First-principles data

Mg1 O6 Si2 Sn1, 2D sheet, 2L, parallel, top-layer Sn over bottom-layer Si by HSE12 -> theoretical Eg (direct) 3.996 eV
BSe (boron monoselenide), 2D sheet, 180°-twisted bilayer with Se in the hollow position by N12-SX -> theoretical Eg (direct) 4.046 eV
Te2As2S, sheet, two layers, parallel, Te over S by v2-sregTM -> theoretical Eg (direct) 1.034 eV
At2 Sn1, 2D sheet, 2L, parallel orientation, At eclipsing At by DFT-HSE06 -> theoretical Eg (direct) 2.226 eV
Ga2 Mg2 S5, 2D sheet, 2L, parallel, top-layer S over bottom-layer Ga by HISS -> theoretical Eg (direct) 3.010 eV
Al1 Ga1 S1 Se1, 2D sheet, 2L, parallel, top-layer Se over bottom-layer S by DFT (LDA) -> theoretical Eg (direct) 2.055 eV
Ca1 I1 Mg1 Sb1, 2D sheet, 2L, parallel, top-layer I over bottom-layer Sb by DFT (LDA) -> theoretical Eg (direct) 1.912 eV
SiP (silicon phosphide), 2D sheet by HSE06+D3 -> theoretical Eg (direct) 3.058 eV